Crystal  Functional  Remark  Point-defect segregation energy from bulk NiAl (negative if exothermic) [eV]
Ni self-interstitial diffusion along the Σ5(210)[001] symmetric tilt grain boundary of CsCl-type NiAl  PBEsol  not checked against measurements  -2.90